Simulation summary

Task: estimate the HSE06 on r2SCAN geometries result for a Zn atom (bonded to 4 O at 1.92 to 2.03 Å) (the lower in coupling of 2 such) in a-InGaZnO4 at a low density of 5.53 g/cm³ (quenched structure 2, no defects) (remark: such values missed their lab check; a learned potential made the glass).
Answer: C_Q (e²qQ/h) of ⁶⁷Zn -16.8 MHz

Task: estimate the LAK on r2SCAN geometries result for a Zn atom (bonded to 4 O; 2.81 Å from the defect) at interstitial H (charge -1; as H on metal; nearest metals Zn at 1.9 Å, In at 1.9 Å, Ga at 2.6 Å, In at 2.8 Å and Zn at 2.8 Å) in amorphous In-Ga-Zn-O (In:Ga:Zn = 1:3:2) (remark: such values missed their lab check; a learned potential made the glass; usually not the lowest form at this charge; includes a lasting rearrangement of the glass).
Answer: C_Q (e²qQ/h) of ⁶⁷Zn -23.0 MHz

Q: What does r2SCAN give for a Zn atom (with a share of the trapped electrons; neighbours O at 2.00, 2.01 and 2.04 Å; nearest metal Zn at 2.59 Å; 1.8 Å from the defect) at an O vacancy (charge 0; the missing O was bonded to 1 In and 3 Zn; nearest metals Zn at 1.4 Å, Zn at 1.8 Å, Zn at 1.9 Å, In at 2.3 Å and Zn at 3.0 Å) in a-In-Zn-O (cation ratio In:Zn = 1:1) (remark: such values missed their lab check; a learned potential made the glass)?
A: The C_Q (e²qQ/h) of ⁶⁷Zn is 19.0 MHz and the electric-field-gradient (EFG) asymmetry η is 0.57.

Q: What does LAK on r2SCAN geometries give for a Zn atom (neighbours O at 2.01, 2.04, 2.05 and 2.33 Å; H at 1.64 Å; nearest metal Zn at 2.67 Å; 1.64 Å from the defect) at interstitial H (charge -1; as H on metal; nearest metals Zn at 1.6 Å, Zn at 1.7 Å, Zn at 2.7 Å, Zn at 3.0 Å and Zn at 3.0 Å) in amorphous In-Ga-Zn-O (In:Ga:Zn = 1:3:6) (remark: such values missed their lab check; a learned potential made the glass; usually not the lowest form at this charge; the sign means little, as η is near 1)?
A: The C_Q (e²qQ/h) of ⁶⁷Zn is -20.2 MHz and the electric-field-gradient (EFG) asymmetry η is 0.90.